First-principles data

Crystal  Space group  Case  Theory  Remark  Result
Th$_{2}$PbO$_{5}$  P4/nmm, no. 129  -  hybrid DFT (HSE06)  -  formation energy -3.27 eV per atom
Ta$_{4}$ScC$_{4}$  I4/m, no. 87  -  DFT (r2SCAN)  -  shear modulus 171 GPa; Young's modulus 416 GPa
SnAl$_{2}$MgN$_{4}$  Pc, no. 7  -  DFT (r2SCAN)  -  density 4.38 g/cm³; energy above competing phases 10 meV/atom; cohesive energy 4.97 eV/atom
Ir$_{6}$TaHf  Fm$\bar{3}$m, no. 225  copper dissolved at low concentration  DFT (r2SCAN)  -  heat of solution of Cu 0.44 eV; heat of solution of Cu at saturation 0.44 eV; change of volume by one atom of Cu -1.5 Å³; excess of the heat at saturation over that from the element 0.00 eV
scheelite WSrO$_{4}$  I4$_{1}$/a, no. 88  -  HSEsol  -  calculated band gap 6.15 eV
GaAlN2  P-4m2  (102) surface  DFT (r2SCAN)  may be polar  surface energy 2.65 J/m²
Ir$_{4}$PdCu$_{4}$Ba$_{7}$O$_{24}$  Cmm2, no. 35  -  r²SCAN+U  -  magnetic moment 0.00 μB per atom
Pb$_{2}$Ru$_{2}$Zr$_{3}$  I4/mmm, no. 139  -  DFT (r2SCAN)  the magnetic order is undecided  largest atomic moment 0.20 μB; magnetisation 0.07 T; size of the spin polarisation at Fermi level 6 %; lead of parallel spins over the best other order 2 meV per magnetic atom
IrRu$_{6}$WTi$_{4}$Sc$_{4}$  Fm$\bar{3}$m, no. 225  (111) facet  DFT-PBEsol  -  surface energy 2.42 J/m²
Al$_{2}$Mg$_{2}$Ca$_{3}$Li$_{2}$N$_{6}$  P2$_{1}$/c, no. 14  -  hybrid DFT (HSE06)  -  calculated band gap 3.85 eV
CoNb$_{4}$Sc$_{2}$Na  P4/nmm, no. 129  -  DFT (r2SCAN)  -  largest atomic moment 1.42 μB; magnetisation 0.00 T; size of the spin polarisation at Fermi level 0.00 %; lead of parallel spins over the best other order -7 meV per magnetic atom
Ac$_{3}$BSe$_{6}$  Cmc2$_{1}$, no. 36  As replacing Se  r²SCAN, against HSE06's band edges  -  defect's donor level, below the conduction-band bottom 1.55 eV; dopant acceptor level above the valence-band top 0.94 eV; defect's deepest level, from the nearer band edge 0.94 eV
La$_{2}$Se$_{2}$S  Pnma, no. 62  -  r²SCAN+rVV10  -  shear modulus 35 GPa; Young's modulus 91 GPa
Ag$_{2}$BaO$_{2}$  I4$_{1}$/amd, no. 141  (103) facet  r²SCAN+rVV10  -  surface energy 0.89 J/m²
W$_{2}$RbO$_{6}$  Pmma, no. 51  -  DFT (r2SCAN)  -  volume 13.8 Å³ per atom
Lu8O11  Cc  (010) surface  DFT-PBEsol  -  surface energy 1.69 J/m²
Sm2Ni2In  Cmmm  (010) surface  DFT (r2SCAN)  on the Sm side of (010), nearest to Ni and Sm  energy of CH4's fragments side by side in r2SCAN -0.42 eV
Zn$_{24}$Se$_{6}$S$_{17}$  I$\bar{4}$m2, no. 119  -  hybrid DFT (HSE06)  -  calculated band gap 2.42 eV
Cr$_{12}$Ge$_{6}$O$_{27}$Cl$_{4}$F$_{2}$  C2, no. 5  -  r²SCAN+U+rVV10  -  bulk modulus 30 GPa
Zn$_{2}$K$_{3}$As$_{2}$  R$\bar{3}$m, no. 166  -  rev-vdW-DF2  -  barrier to sliding 0.34 meV/Å²; barrier to sliding, at the harder gap if there are two 0.34 meV/Å²
Zn$_{6}$Sr$_{5}$NaO$_{12}$  Pm, no. 6  -  DFT (r2SCAN)  the magnetic order is undecided  magnetic moment 0.04 μB per atom
Cu$_{3}$PSe$_{3}$S  Cm, no. 8  -  hybrid DFT (HSE06)  -  magnetic moment 0.00 μB per atom
IrSi$_{2}$  Fm$\bar{3}$m, no. 225  -  DFT (r2SCAN)  -  density 9.02 g/cm³; energy above competing phases 58 meV/atom; cohesive energy 6.02 eV/atom; states at Fermi level 0.31 per eV per atom
Be$_{2}$Mo  Fd$\bar{3}$m, no. 227  (110) facet  DFT (r2SCAN)  -  surface energy 3.38 J/m²
MnAuS2  R-3m  -  DFT (r2SCAN)  -  density 6.53 g/cm³; energy above competing phases 12 meV/atom; cohesive energy 3.75 eV/atom; states at Fermi level 0.34 per eV per atom
ScBiO$_{4}$  P2/c, no. 13  -  r²SCAN+rVV10  -  volume 14.4 Å³ per atom
YbPtZnGa  Pnma  (001) surface  PET-MAD, on structures that it relaxed and DFT didn't  on (001), nearest to Ga and Yb  barrier to splitting gaseous H2 by a learned potential, which relaxed the structures 0.35 eV; transition-state energy for splitting H2 by a learned potential, which relaxed the structures 0.35 eV
Mo$_{4}$Ta$_{2}$Hf$_{26}$C$_{19}$N$_{13}$  P4/mmm, no. 123  neutral N vacancy  DFT (r2SCAN)  -  change of the net moment by a vacancy 0.00 μB
RuHf$_{2}$Te$_{2}$  I4/mmm, no. 139  -  r²SCAN+rVV10  the magnetic order is undecided  largest atomic moment 1.07 μB; magnetisation 0.11 T; size of the spin polarisation at Fermi level 40 %; lead of parallel spins over the best other order 2.9 meV per magnetic atom
W$_{3}$TaLiTe$_{2}$S$_{6}$  P6$_{3}$/mmc, no. 194  -  DFT (r2SCAN)  -  volume 19.8 Å³ per atom
MoTi$_{3}$Ge$_{4}$Sb$_{4}$  C2/m, no. 12  -  DFT (r2SCAN)  -  density 7.59 g/cm³; energy above competing phases 1 meV/atom; cohesive energy 4.15 eV/atom; states at Fermi level 0.31 per eV per atom
Ba$_{2}$ON$_{3}$F  C2/c, no. 15  -  hybrid DFT (HSE06)  -  calculated least direct gap 5.12 eV